DFT results

At the DFT (r2SCAN) level, a Ga atom (bonded to 5 O; 3.99 Å from the defect) at an O vacancy holding two H (charge 0; as two H on metals; the missing O was bonded to 1 In and 2 Ga; nearest metals Ga at 2.0 Å, Ga at 2.0 Å, In at 2.4 Å, Zn at 2.9 Å and Zn at 3.0 Å) in amorphous form of InGaZnO4 (remark: not checked against measurements; a learned potential made the glass; with the core hole its sign may differ) shows an initial-state Ga 1s binding-energy shift (relative to its element's mean in the defect-free film) of 0.50 eV and an initial-state Ga 1s binding-energy shift (relative to the same atom without the defect) of 0.24 eV.